Calculations on TlAg3MgTiO6 in P-6c2 with HSE06 yield a formation energy of -1.4 eV/atom. With r2SCAN, we obtain for the Hf-Ti-Ru-Ir compound HfTi₂Ru₂Ir in P-3m1, trigonal a formation energy of -0.8 eV/atom. Calculations on TiNiSi-type MnNiSi with r2SCAN yield a formation energy of -0.5 eV/atom. Calculations on potassium scandium bromide (K₃ScBr₆) in R-3, rhombohedral with r²SCAN+rVV10 yield a formation energy of -2.0 eV/atom. With HSE06, we obtain for Ti8Ge15WO48 in P1 a formation energy of -2.2 eV/atom. With r²SCAN+D4, we obtain for HAs₃O₈ in P1, triclinic a formation energy of -1.2 eV/atom. Calculations on Pb₂TiOF₆ in P1, triclinic with r2SCAN yield a formation energy of -3.0 eV/atom. With r2SCAN, we obtain for CrZr₃₁O₁₅N₃₃ in P1, triclinic a formation energy of -2.3 eV/atom. With r2SCAN, we obtain for Cs₂B₃C₁₃ in Pmm2, orthorhombic a formation energy of -0.1 eV/atom. Calculations on Sc2Zr3CoNi4Sn5 in C2 with r2SCAN yield a formation energy of -0.6 eV/atom. Calculations on copper tungsten telluride (Cu₂WTe₄) in I-42m, tetragonal with r2SCAN yield a formation energy of -0.1 eV/atom. With r²SCAN+rVV10, we obtain for cesium dysprosium selenide (CsDySe₂) in R-3m, rhombohedral a formation energy of -2.0 eV/atom. Calculations on Cs₂MgGeTe₄ in Fddd, orthorhombic with r²SCAN+rVV10 yield a formation energy of -0.8 eV/atom. With r2SCAN, we obtain for cesium scandium zirconium sulfide (Cs₃Sc₇Zr₃S₁₅) in Cm, monoclinic a formation energy of -2.0 eV/atom. With r²SCAN+rVV10, we obtain for magnesium beryllium carbide (MgBeC) in P4/nmm, tetragonal a formation energy of 0.0 eV/atom. Calculations on Fe4(SeO3)3(SeO4)3 in P-1 with r²SCAN+U yield a formation energy of -1.1 eV/atom.